Simulation summary

## Y-substituted polar orthorhombic Hf0.5Zr0.5O2 with Y on 12.5% of cation sites and 3.12% of the O sites vacant to compensate it, (001) film at +2% biaxial strain, one quasi-random Hf14Zr14Y4O62 cell
r2SCAN+rVV10 results
mean polar displacement of the anions from their fluorite sites: 0.229 Å

## Hf0.5Zr0.5O2:(Ge,Ti) in the polar Pca2₁ phase, on 3.12% and 3.12% of cation sites respectively, stress-free, one quasi-random Hf15Zr15GeTiO64 cell
r2SCAN+rVV10 results
mean polar displacement of the anions from their fluorite sites: 0.260 Å